Calculated properties

| formula | symmetry | method | remark | WO3–MoO3 mixing energy (Pm-3m endmembers as reference) [meV per atom] |
|---|---|---|---|---|
| W3MoO12 | Im-3m, #229 | RPBE | doubtful: it includes the strain energy of another functional's geometry | 1.010 |